DFT results

We ran PBEsol+DMFT on hexagonal ZrMn₆AlIn₄Sn in P6̄m2, #187 and found that its highest long-lived on-site d-electron moment in the paramagnetic (PM) phase is 3.277 μB and its largest instantaneous d-shell moment m_inst is 3.496 μB. We ran PBEsol+DMFT on V substituting for Pd in PdAl in P213 (12.5% V) and found that its highest long-lived on-site d-electron moment in the paramagnetic (PM) phase is 3.075 μB and its largest instantaneous d-shell moment m_inst is 3.338 μB. When the neutral v_Sc defect in cubic Sc₂Co₆B in Fm3̄m, #225 (36-site supercell) is calculated with PBEsol+DMFT, the highest long-lived on-site d-electron moment in the paramagnetic (PM) phase is 0.438 μB and the largest instantaneous d-shell moment m_inst is 1.486 μB. When VMo3N4 in P-6m2 is calculated with PBEsol+DMFT, the highest long-lived on-site d-electron moment in the paramagnetic (PM) phase is 0.065 μB and the largest instantaneous d-shell moment m_inst is 1.673 μB. When the Fe_Ni defect in rhombohedral NiSnO₃ (nickel stannate) in R3c, #161 (site fraction 1/8) is calculated with PBEsol+DMFT, the highest long-lived on-site d-electron moment in the paramagnetic (PM) phase is 3.827 μB and the largest instantaneous d-shell moment m_inst is 3.849 μB. We ran PBEsol+DMFT on the K_Cs defect in monoclinic Cs₂Co₃S₄ in C2/m, #12 (site fraction 1/8) and found that its highest long-lived on-site d-electron moment in the paramagnetic (PM) phase is 2.808 μB and its largest instantaneous d-shell moment m_inst is 2.846 μB. We ran PBEsol+DMFT on Cd substituting for Pd in PdNi7 in Fm-3m (1 in 4) and found that its highest long-lived on-site d-electron moment in the paramagnetic (PM) phase is 0.375 μB and its largest instantaneous d-shell moment m_inst is 1.043 μB. When the Mg_Cr defect in rock-salt chromium mononitride in Fm3̄m, #225 (site fraction 1/16) is calculated with PBEsol+DMFT (remark: not the ground state), the highest long-lived on-site d-electron moment in the paramagnetic (PM) phase is 2.591 μB and the largest instantaneous d-shell moment m_inst is 2.866 μB. When a (101̄0)-oriented surface of hexagonal TaFeGe in P6̄2m, #189 (slab thickness = 5.4 Å) is calculated with PBEsol+DMFT, the highest long-lived on-site d-electron moment in the paramagnetic (PM) phase is 1.730 μB and the largest instantaneous d-shell moment m_inst is 2.287 μB. We ran PBEsol+DMFT on a neutral In vacancy in Y6FeIn2 in P-62m (27-atom cell) and found that its highest long-lived on-site d-electron moment in the paramagnetic (PM) phase is 0.260 μB and its largest instantaneous d-shell moment m_inst is 1.804 μB. When the Ta_V defect in cubic VNi₃Se₄ in P4̄3m, #215 (site fraction 1/4) is calculated with PBEsol+DMFT, the highest long-lived on-site d-electron moment in the paramagnetic (PM) phase is 0.300 μB and the largest instantaneous d-shell moment m_inst is 1.827 μB. When monoclinic Ni₆V₆O₂₀Cl in C2, #5 is calculated with PBEsol+DMFT, the highest long-lived on-site d-electron moment in the paramagnetic (PM) phase is 1.876 μB and the largest instantaneous d-shell moment m_inst is 1.917 μB. We ran PBEsol+DMFT on a neutral V vacancy in VNi6Si in P4/mmm (32-atom cell) and found that its highest long-lived on-site d-electron moment in the paramagnetic (PM) phase is 0.095 μB and its largest instantaneous d-shell moment m_inst is 1.882 μB. We ran PBEsol+DMFT on rhombohedral Pt₃Ni₅ in R3m, #160 and found that its highest long-lived on-site d-electron moment in the paramagnetic (PM) phase is 0.472 μB and its largest instantaneous d-shell moment m_inst is 1.065 μB. When tetragonal Co₃Ga₂Al in P4/mmm, #123 is calculated with PBEsol+DMFT, the highest long-lived on-site d-electron moment in the paramagnetic (PM) phase is 0.221 μB and the largest instantaneous d-shell moment m_inst is 1.373 μB. We ran PBEsol+DMFT on the W_Mo defect in hexagonal Zn₂Mo₃O₈ in P6₃mc, #186 (site fraction 1/6) (remark: doubtful: this method may have relaxed the cell to another structure than the given one) and found that its highest long-lived on-site d-electron moment in the paramagnetic (PM) phase is 0.046 μB and its largest instantaneous d-shell moment m_inst is 1.583 μB. We ran PBEsol+DMFT on a (100)-oriented surface of tetragonal TbRu₂P₂ in I4/mmm, #139 (slab thickness = 6.0 Å) and found that its highest long-lived on-site d-electron moment in the paramagnetic (PM) phase is 0.110 μB, its largest instantaneous d-shell moment m_inst is 1.451 μB and its quasiparticle mass renormalization is 1.115. When W substituting for Ta (14-fold site) in Ta6MnAl6 in R-3m (1 in 24) is calculated with PBEsol+DMFT (remark: not the ground state), the highest long-lived on-site d-electron moment in the paramagnetic (PM) phase is 2.451 μB and the largest instantaneous d-shell moment m_inst is 2.858 μB. When tetragonal MnFe₆Co in I4/mmm, #139 is calculated with PBEsol+DMFT, the highest long-lived on-site d-electron moment in the paramagnetic (PM) phase is 2.828 μB and the largest instantaneous d-shell moment m_inst is 3.228 μB. We ran PBEsol+DMFT on a (100)-oriented surface of tetragonal Rb₂NaMnF₆ in I4/mmm, #139 (slab thickness = 5.9 Å) and found that its highest long-lived on-site d-electron moment in the paramagnetic (PM) phase is 3.919 μB and its largest instantaneous d-shell moment m_inst is 3.968 μB. When Sn substituting for Fe (next to 2 Fe and 6 Si) in Fe2Si in P-3m1 (1 in 24) is calculated with PBEsol+DMFT, the highest long-lived on-site d-electron moment in the paramagnetic (PM) phase is 2.302 μB and the largest instantaneous d-shell moment m_inst is 2.573 μB. We ran PBEsol+DMFT on orthorhombic Sr₄RuFeO₈ in Cmmm, #65 and found that its highest long-lived on-site d-electron moment in the paramagnetic (PM) phase is 3.970 μB and its largest instantaneous d-shell moment m_inst is 4.081 μB. When a (0001) surface slab of Ti₆Al₂O (about 9 Å thick, orientation given in the ordered crystal's axes, with zirconium in place of the outermost titanium) is calculated with PBEsol+DMFT, the highest long-lived on-site d-electron moment in the paramagnetic (PM) phase is 0.194 μB, the largest instantaneous d-shell moment m_inst is 1.636 μB and the quasiparticle mass renormalization is 1.077. We ran PBEsol+DMFT on the neutral Co_Y defect in orthorhombic LaYCo₂ in Amm2, #38 (28-site supercell) and found that its highest long-lived on-site d-electron moment in the paramagnetic (PM) phase is 1.432 μB and its largest instantaneous d-shell moment m_inst is 1.808 μB.